Simulation summary

Q: What does PBEsol give for SnGe (R-3m)?
A: The density of states within about 0.4 eV of the Fermi level is 0.134 states/eV per atom.